Calculated properties

β-Si3N4(0001) with surface densities of 6.0 nm⁻² for NH2 and 6.0 nm⁻² for NH, band of the skeletal bend at C bonded to three C and Hf (mixed with the C-C stretch of CH3 bonded to C; skeletal bend at CH bonded to two C and Hf; the higher in wavenumber of 2 such; 4 modes per cell) at the reacting site after the step N-H* + Hf(MeCp)2Me(OMe) → N-Hf(MeCp)2(OMe)* + CH4, 1.5 nm² cell; r2SCAN+rVV10 (remark: such values missed their lab check in r2SCAN+rVV10; the product may have lower forms; less sure, as it couples to atoms that were held); intensity-weighted centroid of the harmonic frequencies 635 cm^-1; harmonic frequency with H replaced by D 558 cm^-1